DFT results

r2SCAN+U+rVV10 shifted to the HSE06 gap run on Cu2FeBr4 (copper iron bromide) in I-42m finished: calculated onset above band gap = 0.41 eV, onset of direct absorption at 10 per μm = 3.18 eV, direct absorption at 589 nm = 0.00 per μm, efficiency of an ideal solar cell 0.5 μm thick by direct absorption = 4.9 %
r2SCAN shifted to the HSE06 gap with spin–orbit coupling run on Tl2BaI4 in Cmmm finished: calculated onset above band gap = 0.28 eV, onset of direct absorption at 10 per μm = 3.17 eV, direct absorption at 589 nm = 0.00 per μm, efficiency of an ideal solar cell 0.5 μm thick by direct absorption = 11.8 %
r2SCAN shifted to the HSE06 gap with spin–orbit coupling run on LaBiSe3 (lanthanum bismuth selenide) in P21/m finished: calculated onset above band gap = 0.02 eV, onset of direct absorption at 10 per μm = 1.74 eV, direct absorption at 589 nm = 21 per μm, efficiency of an ideal solar cell 0.5 μm thick by direct absorption = 25.9 %
r2SCAN+rVV10 shifted to the HSE06 gap run on BaSrMgSb2 in Cmc21 finished: calculated onset above band gap = 0.57 eV, onset of direct absorption at 10 per μm = 2.21 eV, direct absorption at 589 nm = 5.5 per μm, efficiency of an ideal solar cell 0.5 μm thick by direct absorption = 18.9 %